Computed values

adsorbate-free Si(100) with buckled Si-Si dimers in a p(2×2) arrangement, surface Si atom (bonded to 3 Si, and to O of the adsorbate; 0.3 Å below the adsorbate-free surface's top heavy atom) beside intact adsorbed Co(CO)3(NO), adsorbate coverage of 0.85 per nm²; r2SCAN+rVV10; shortest Si–Si bond length 2.32 angstrom; Si-Si bond length (max) 2.42 angstrom; d(Si–O_ads) 1.72 angstrom